Ir3Si5 (P21/c, No. 14); rev-vdW-DF2; highest phonon frequency, without LO-TO splitting: 490 cm-1; zero-point energy: 0.048 eV/atom; vibrational entropy at 298 K per mole of formula units: 195.7 J/(mol K)
amorphous indium gallium zinc oxide with an atomic ratio of In:Ga:Zn = 1:3:2, Zn atom (neighbours O at 2.01, 2.04, 2.05, 2.19 and 2.33 Å; nearest metal Zn at 2.93 Å; 2.93 Å from the defect) at interstitial H (charge +1; as a hydroxyl; nearest metals Ga at 2.4 Å, Zn at 2.5 Å, Zn at 2.8 Å, Zn at 2.9 Å and Zn at 2.9 Å); r2SCAN (remark: not checked against measurements; a learned potential made the glass; without the cell's charged background, about 0.2 eV higher per unit of positive charge; with the core hole its sign may differ); initial-state Zn 1s binding-energy shift (relative to its element's mean in the defect-free film): 0.43 eV; initial-state Zn 1s binding-energy shift (relative to the same atom without the defect): 0.26 eV
ScCp2Cl adsorbed on Al/Sc-terminated Al3Sc(111); r²SCAN+rVV10//rev-vdW-DF2 (remark: the same calculation in rev-vdW-DF2 missed its lab check); adsorption energy (negative if bound): -1.41 eV; formation energy (against Sc(s), CH4(g), HCl(g) and H2(g)): 7.42 eV
HNMe2 adsorbed on bare amorphous InGaZnO4, coverage 0.86 per nm², intact; r²SCAN+rVV10 (remark: not checked against measurements; one small patch, and a learned potential made the glass); adsorption energy (negative if bound): -1.93 eV
trigonal YOF, point defect Ru_{Y}; HSE06; emission width at 300 K (hole capture at charge -1): 0.71 eV
the gas-phase dissociation MgCpBr⁻ → MgBr⁻ + Cp; ωB97M-V//ωB97X-D3(BJ) (remark: not checked against measurements); dissociation energy at 0 K: 2.21 eV
two-atom system of uncharged Sc and Zr in free space, lowest state found, referenced to the free atoms; scalar-relativistic r²SCAN (remark: not checked against measurements); interaction energy (0.25 Å apart): 8892.6 eV; interaction energy (0.3 Å apart): 5876.3 eV; interaction energy (0.35 Å apart): 4056.5 eV; interaction energy (0.4 Å apart): 2791.8 eV; interaction energy (0.45 Å apart): 1990.1 eV; interaction energy (0.5 Å apart): 1466.5 eV
4H-SiC(000-1) with bilayer-height steps and H termination away from the reaction site, reaction F* + H* → HF(g) (recombinative desorption) at an atom of a step's edge and the lower terrace's nearest (Si-F and C-H), 2.62 nm² slab cell; r²SCAN+rVV10 (remark: the saddle may be that of another motion); Bader charge of the reacting Si atom at the transition state: 2.91 e; Bader charge of the reacting C atom at the transition state: -2.81 e; Bader charge of the reacting F atom at the transition state: -0.79 e; Bader charge of the reacting H atom at the transition state: 0.73 e
clean Si(001)-2×1, band of the scissor of SiH2 bonded to Si (mixed with the scissor of SiH2 bonded to two Si; one mode per cell) at the reacting site after the step Si2H6(g) → Si2H5* + H* (at the two atoms of one dimer (bare Si and bare Si)), 2.4 nm² cell; r²SCAN+rVV10 (remark: not checked against measurements; this method's intensities are noisy on Si and Ge, and weak ones by twofold or more; the product may have lower forms); infrared intensity (per cell, field normal to the surface): 0.3 km/mol
cyclo[CH(O)CHCHCHCHCH]* + O* → cyclo[CCHCH(O)CHCHCH]* + OH* on Ru(10-15); rev-vdW-DF2 (remark: not checked against measurements); reaction energy (each species adsorbed separately): 0.42 eV
2H-AlN, point defect Ge_{N}, charge +2, spin 3/2, about C3v symmetry, nucleus: Al with 4 N at 1.86 to 2.11 Å, 1 Ge at 2.44 Å and 3 Al at 2.61 Å, 2.44 Å from the atom with the most spin; DD-PBE0 on HSE06 geometries; quadrupole coupling eQVzz/h of ²⁷Al: 13.1 MHz; net spin on the atom (in its Voronoi cell): 0.074 electrons
cyclo-CCCH2CH2CCHCH2CH adsorbed on Ir(111); rev-vdW-DF2 (remark: this method missed its lab check); formation energy (against CH4(g) and H2(g)): 6.54 eV